DFT results

Zn₂Ag₄Si₂Se₃S₅ in P1, +1.5% [100] uniaxial strain | r2SCAN meta-GGA | static dielectric constant ε_0: 9.1
InAl₄CuO₈ in R3m | r2SCAN+D3(BJ) (remark: doubtful) | static dielectric constant ε_0: 9.4
LiNa₃K₂Cs₂Te₄ in Fmm2 | DFT (PBEsol) | static dielectric constant ε_0: 9.9
ecandrewsite (zinc metatitanate), +1.5% [0001] uniaxial strain | r2SCAN+D3(BJ)-ATM | static dielectric constant ε_0: 24.2 [experimental value: unstrained ZnTiO3 (R-3): static permittivity 20 (at 1 MHz)]